Calculations on interstitial Na in Na8Ga2O7 (P21/c) with HSE yield a (+/0) level relative to the valence band maximum of 3.90 eV and a (+/0) level's depth below the conduction band minimum of 0.07 eV.

Calculations on an As antisite on the Ga site ($\mathrm{As_{Ga}}$) in Ga$_4$AsP$_3$ (#215) with r2SCAN with HSE06 band edges yield a zero-phonon line energy E$_{ZPL}$ for capture of a hole by the defect with charge 0 of 1.00 eV, an E$_{rel}$ (h⁺ capture at q = 0) of 0.16 eV, an average phonon energy ⟨ħω⟩ for hole trapping at a defect of charge 0 of 32 meV, a lower limit on the Huang–Rhys factor for hole capture by a center of charge 0 of 4.8, a classical barrier ΔE$_b$ for non-radiative hole capture in the 0 charge state of 1.14 eV and a luminescence peak if a centre of charge 0 captures a hole radiatively of 0.85 eV.